harmonic transition-state theory on RPBE//rev-vdW-DF2 gives the elementary step (CH3)3CNH2* → (CH3)3CNH* + H* on Mo(110) precovered with 2.3 cyclopentadienyl groups per nm² (1.75 nm² surface supercell) (remark: any barrier to entering the layer is left out; may be too fast, as any rise to the separated fragments isn't counted) a log10 of the probability of reaction per impinging gas molecule at 300 °C, provided the layer does not block it of -16.0. harmonic transition-state theory on rev-vdW-DF2 gives the decomposition of surface-bound CH3OH to surface-bound CH2OH and H on Ru(0001) with 2.0 coadsorbed CH2CHCHCH2 per nm² (1.02 nm² surface supercell) (remark: this method missed its lab check on clean surfaces' barriers; any barrier to entering the layer is left out) a log10 of the probability of reaction per impinging gas molecule at 300 °C, provided the layer does not block it of -4.5. harmonic transition-state theory on RPBE//rev-vdW-DF2 gives the decomposition of surface-bound CF3CHO to surface-bound CF3CO and H on Ir(111) with 3.9 coadsorbed N atoms per nm² (1.03 nm² surface supercell) (remark: any barrier to entering the layer is left out) a log10 of the probability of reaction per impinging gas molecule at 300 °C, provided the layer does not block it of -9.6. harmonic transition-state theory on optB88-vdW//rev-vdW-DF2 gives SiH4(ads) → SiH3(ads) + H(ads) on MoSi2(112) (tetragonal, Si termination, F precoverage 16.9 nm⁻²) (1.24 nm² surface supercell) (remark: the same calculation in rev-vdW-DF2 missed its lab check on clean surfaces' barriers; the layer has a lower arrangement that the search missed; the surface itself rearranges; the layer rearranges into a higher form than its reference, and a lower one may exist; may include a further rebuilding of the surface) a log10 of the probability of reaction per impinging gas molecule at 300 °C, provided the layer does not block it of -15.4.